Formula & System & Method & Remark & Shortest bond length Mo-Cl [Å] & Longest bond length Mo-Cl [Å] & Bond length Mo-O (to the surface) [Å] & Height above the adsorbate-free surface's top heavy atom [Å] \\
\hline
(0001)-oriented α-Al$_{2}$O$_{3}$ with its surface hydroxylated to 15.3 bridging OH per nm² & Mo atom (in Cl4Mo; bonded to 4 Cl, and to O of the surface) of the adsorbed product of the step O-H* + MoCl5 → O-MoCl4* + HCl, adsorbate coverage of 0.73 per nm² & r²SCAN+rVV10 & the product may have lower forms & 2.32 & 2.35 & 1.71 & 2.3 \\